Computed values

CrFe2LuO6 [R3, #146], (10-14) surface by r2SCAN (remark: may be polar) → surface energy 1.59 J/m2
Mn2GeO4 [Pnma], (201) surface by r²SCAN+U (remark: may be polar) → surface energy 0.98 J/m2
FeMnO6SrY [R3, #146], (10-14) surface by r²SCAN+U (remark: may be polar) → surface energy 1.29 J/m2
W2MoSi3 [P4/nmm], (110) surface by r2SCAN → surface energy 2.39 J/m2
NiS [Fm-3m], (311) surface by r2SCAN → surface energy 0.92 J/m2
BNiPd5 [Cm, #8], (010) surface by r2SCAN → surface energy 1.66 J/m2
K2GeH6 [Fm-3m], (111) surface by r2SCAN → surface energy 0.16 J/m2
FLuMoO4 [P21/c, #14], (100) surface by r2SCAN → surface energy 0.58 J/m2
hexagonal Mn3Ge [P63/mmc], (20-21) surface by r2SCAN → surface energy 1.32 J/m2
hafnium zirconate [P-4m2, #115], (100) surface by r2SCAN → surface energy 1.52 J/m2
barium carbonate [P-62m, #189], (0001) surface by r2SCAN (remark: perhaps lowered by a distortion) → surface energy 0.23 J/m2
MgHgNi2O4 [P-3m1], (01-12) surface by r²SCAN+U → surface energy 0.77 J/m2